First-principles data

[HSE06 hybrid DFT] Cu2BiO4 (C2/c, no. 15), Pb-on-Bi substitution, site fraction 1/4: N(E) within ~0.4 eV of E_F = 0.072 states/eV per atom, spin polarisation near the Fermi level = 89.27 %, total magnetization of the cell = 3 μB, largest atomic spin magnetic moment = 0.711 μB
[r2SCAN meta-GGA] Y10Ga3As3 (P-62m, no. 189): N(E) within ~0.4 eV of E_F = 0.606 states/eV per atom
[GGA-PBEsol] Co2Pt3Ni (P1, no. 1): atomic volume = 13.1 A^3/atom
[GGA-PBEsol] FeCoHfSi2 (I-4m2, no. 119): N(E) within ~0.4 eV of E_F = 0.568 states/eV per atom
[r2SCAN+rVV10] Be2Cd2Zn3S7 (Cm, no. 8), In-on-Cd substitution (site 2 of 2), site fraction 1/6: total magnetization of the cell = 0.999 μB, largest atomic spin magnetic moment = 0.241 μB
[r2SCAN meta-GGA] MgCu2In (Fm-3m, no. 225), (110) surface plane, 8.9 Å thick: mean nearest-neighbour distance = 2.651 Å, distance between the top and bottom atomic planes of the slab = 7.614 Å, shortest interatomic contact = 2.571 Å
[r2SCAN+D3(BJ)] stannite Cu2ZnSnS4, Ru-on-Cu substitution, site fraction 1/8: total magnetization of the cell = 3 μB, largest atomic spin magnetic moment = 1.809 μB
[r2SCAN meta-GGA] AlB7P6As2 (P3m1), neutral B interstitial, 48-atom cell: N(E) within ~0.4 eV of E_F = 0.101 states/eV per atom
[HSE06 hybrid DFT] Sc3CoAu2 (P4/mmm, no. 123): N(E) within ~0.4 eV of E_F = 0.449 states/eV per atom, spin polarisation near the Fermi level = 5.20 %, largest atomic spin magnetic moment = 1.641 μB
[TM] ScPt5Si (P4/mmm, no. 123), neutral Pt vacancy (11-fold site), supercell size: 28 atoms: N(E) within ~0.4 eV of E_F = 0.332 states/eV per atom
[HSE06 hybrid DFT] Ti2BN (Cmcm, no. 63), (100) surface plane, 6.2 Å thick: calculated bandgap energy = 0.00 eV
[r2SCAN meta-GGA] In4Sb3Se (I-42m, no. 121), Bi-on-Sb substitution (site 2 of 2), site fraction 1/12: substitution energy = 0.30 eV
[HSE06 hybrid DFT] BaSrHfS4 (P21/m): mass density = 4.303 g/cm³, mean nearest-neighbour distance = 2.563 Å, a = 7.120 Å, unit-cell edge length b = 7.016 Å, c = 8.630 Å, interaxial angle β in the conventional cell = 107.8 degrees
[MACE-MPA-0 (machine-learned potential)] LuCuAs2 (P4/nmm, no. 129), (100) surface plane, 3.8 Å thick: γ_surf = 0.85 J/m²
[MS-PBEl] SrMg2CrN4 (Pmn21, no. 31): hole effective mass (harmonic mean over directions) = 1.770 m₀
[HSE06 hybrid DFT] CaAu10Ag2 (P-1, no. 2), neutral interstitial Ag, 26-atom host supercell, chemical potentials taken from the elemental phases (remark: doubtful: it includes the strain energy of another functional's geometry): defect formation energy = 0.67 eV
[r2SCAN meta-GGA] Ga5InSb4As2 (P1, no. 1): atomic volume = 27.7 A^3/atom
[optPBE-vdW] Ni2CuAl (Pmmm, no. 47) (remark: without LO-TO splitting): highest Γ-point phonon frequency = 311 cm^-1
[GGA-PBEsol] Rh7Pt5 (C2/m, no. 12), Fe-on-Rh substitution (next to 5 Pt and 7 Rh), site fraction 1/21: a = 11.51 Å, unit-cell edge length b = 3.824 Å, c = 8.591 Å, average of the 12 shortest interatomic distances from the doping site = 2.676 Å, relative variation of the volume per atom = -0.270 %
[r2SCAN+D3(BJ)] TaPt2Se4STe (Cm, no. 8): heat of formation = -0.50 eV atom⁻¹
[GGA-PBEsol] Ti3Ru2Sn3 (P-62m, no. 189), (10-10) surface plane, 6.3 Å thick: N(E) within ~0.2 eV of E_F = 0.846 states/eV per atom
[GGA-PBEsol] La2Pt3InGa4 (C222): N(E) within ~0.4 eV of E_F = 0.565 states/eV per atom
[HSE12] KNa2P (Pmmn, no. 59), (010) surface plane, 16.0 Å thick: E_vac − E_VBM = 2.98 eV
[GGA-PBEsol] Y3PdCu2 (P4/mmm, no. 123), (110) surface plane, 9.7 Å thick: γ_surf = 1.16 J/m²